First-principles data

Compound; Space group; System; Functional; Remark; Result
SnPtO₄; Cmmm; (100)-oriented surface, d_slab = 16.3 Å; BEEF-vdW; -; surface energy 1.39 J/m2
YSc₂N₃; P2₁/m; (100)-oriented surface, d_slab = 5.6 Å; HSE06 hybrid DFT; -; surface energy 2.97 J/m2
Sr₅Sn₂; -; (001)-oriented film, thickness ~8 Å, Al replacing the outermost Sn atoms; DFT (PBEsol); -; average DOS within approximately ±0.2 eV of the Fermi level 0.996 states/eV per atom
MgZn2Te3; Cc; (010) surface, 19.8 Å film; HSE12s; -; calculated smallest valence-to-conduction band gap at the same k-point 2.749 eV
In₃PAs₂; Imm2; (100)-oriented surface, d_slab = 4.3 Å; DFT (PBEsol); -; surface energy 0.49 J/m2
ZrCu₄Al₈; Immm; neutral carbon interstitial, 26 atoms per supercell; r2SCAN meta-GGA; -; average DOS within approximately ±0.4 eV of the Fermi level 0.291 states/eV per atom
Ca₃Ir₄Sn₄; I-42m; -; rev-vdW-DF2; -; average DOS within approximately ±0.4 eV of the Fermi level 0.462 states/eV per atom
niobium tetratelluride; P4/mcc; (100)-oriented surface, d_slab = 13.0 Å; HISS+SOC; -; electron work function 5.05 eV
SrZrPt₂; P4/mmm; (110)-oriented surface, d_slab = 9.6 Å; rMS-RPBEl; -; electron work function 2.75 eV
ZrTiNb₂N₄; P3m1; (11-20)-oriented surface, d_slab = 7.5 Å; PET-OMat-S (machine-learned potential); -; surface energy 2.20 J/m2
Ti₈Al₃; C2/m; gallium substitutional on aluminum (next to 12 Ti), substituted fraction x = 1/9; SevenNet-l3i5 (machine-learned potential); -; substitution energy E_sub -0.25 eV
NdBi₂O₄I; P4/mmm; -; HSE06 hybrid DFT; -; maximum site-projected spin moment 2.829 μB
cesium tetrabromogallate; Pnma; (001)-oriented surface, d_slab = 10.0 Å; PBEsol+SOC; -; calculated smallest valence-to-conduction band gap at the same k-point 3.413 eV
Pb4CdS5; Immm; (001) surface, 10.3 Å film; r2SCAN meta-GGA; -; surface energy 0.68 J/m2
Hg₂ZnSe₃; P3m1; chlorine substitutional on selenium (next to 4 Hg), substituted fraction x = 1/12; PET-MAD-S 1.6+D3(BJ) (machine-learned potential); -; substitution energy E_sub -0.55 eV
Ge₃Te₄; R-3m; tin substitutional on germanium (site 1 of 2), substituted fraction x = 1/12; r2SCAN+rVV10; -; mean distance between the dopant and its 6 nearest neighbours 2.958 Å
Nb₄W₃; Cm; (010)-oriented surface, d_slab = 4.8 Å; EV93; -; electron work function 3.12 eV
MnNiSTe; R3m; neutral manganese antisite on the tellurium site, 28 atoms per supercell; PBEsol+DMFT; -; "long-time d-shell moment in the paramagnet (maximum over sites) 4.329 μB; maximum instantaneous local moment of a d shell 4.387 μB"
Sr₂Bi₃; C2/m; silver substitutional on bismuth (9-fold site), substituted fraction x = 1/15; r2SCAN meta-GGA; -; "a-axis length 9.100 Å; cell length b 9.679 Å; lattice parameter c 4.626 Å; mean distance between the dopant and its 9 nearest neighbours 3.300 Å; ΔV_atom/V_atom -1.365 %"
BaRhAl₆; P4/mmm; neutral rhodium self-interstitial, supercell size: 32 atoms, reference: pure elements; PET-OMAD-S (machine-learned potential); -; E_f -1.98 eV
PtSnNb2S8; -; sheet; GFN1-xTB (tight binding); -; average DOS within approximately ±0.4 eV of the Fermi level 0.588 states/eV per atom
MnFe₃B₄; Pmm2; neutral manganese antisite on the iron site (site 2 of 3), 32 atoms per supercell; PBEsol+DMFT; -; "long-time d-shell moment in the paramagnet (maximum over sites) 1.613 μB; maximum instantaneous local moment of a d shell 2.392 μB"
Ba₂MgAl₃Ge₄; P-4m2; -; HSE06 hybrid DFT; -; average DOS within approximately ±0.4 eV of the Fermi level 0.230 states/eV per atom
Mn₂Zn₅; C2/c; (100)-oriented surface, d_slab = 11.7 Å; HISS; not the ground state; electron work function 4.21 eV
SrNiTeO₆; P312; -; HSE06 hybrid DFT; -; "a-axis length 4.990 Å; lattice parameter c 5.465 Å"
MgCdHg₂Se₄; I-42m; gallium substitutional on cadmium, substituted fraction x = 1/4; r2SCAN meta-GGA; -; "a-axis length 6.114 Å; lattice parameter c 12.18 Å; mean distance between the dopant and its 4 nearest neighbours 2.467 Å; ΔV_atom/V_atom -0.194 %"
NbW3Se6Te2; P3m1; Bi substituting for Te (site 1 of 2), 1 in 6; vdW-DF2; doubtful: it includes the strain energy of another functional's geometry; substitution energy E_sub 1.48 eV
V₆Ge₂P; P31m; neutral germanium antisite on the vanadium site (13-fold site), supercell size: 27 atoms, reference: pure elements; r2SCAN meta-GGA; -; E_f 2.24 eV
MgZr₃Pt₂PdAl₂; Cm; neutral missing aluminum atom, 27 atoms per supercell; HSE06 hybrid DFT; -; average DOS within approximately ±0.4 eV of the Fermi level 0.473 states/eV per atom
CuInSn; P42/mmc; -; r2SCAN meta-GGA; -; average DOS within approximately ±0.2 eV of the Fermi level 0.328 states/eV per atom
Y₃PtZn₃Si₂; P-62m; (10-10)-oriented surface, d_slab = 11.7 Å; DFT-LDA; -; average DOS within approximately ±0.2 eV of the Fermi level 0.488 states/eV per atom
MgBe3Po4; P-43m; -; DFT (PBEsol); -; "polycrystalline longitudinal sound velocity 3.310 km/s; polycrystalline transverse sound velocity 1.785 km/s; Debye temperature (elastic) 196.7 K"